r2SCAN+rVV10 run on BiSb₃Te₆ [R3̄m] finished: Te 5s electron count per atom (filled states) = 1.9, centre of gravity of the occupied Te 5s states with respect to the top of the valence band = -11.25 eV, Te 5p electron count per atom (filled states) = 4.3, centre of gravity of the occupied Te 5p states with respect to the top of the valence band = -2.75 eV